DFT results

With GGA-PBEsol, we obtain for hexagonal Ti₃Ru₂Mg₃ [P-62m, no. 189] a volume of 17 Å3/atom. Calculations on monoclinic FePS [P2₁/c, no. 14] with GGA-PBEsol yield a volume of 13 Å3/atom. Calculations on trigonal V₂W₂S₇Te [P3m1, no. 156] with r2SCAN+D3(BJ) yield a volume of 19 Å3/atom. Calculations on trigonal W₂Ru₇Ir [P3m1, no. 156] with r²SCAN yield a volume of 14 Å3/atom.